Q: What does PBEsol give for Ru2CoNiAl4 (space group R-3m) (remark: doubtful)?
A: The density of states within about 0.4 eV of the Fermi energy is 0.245 states/eV per atom.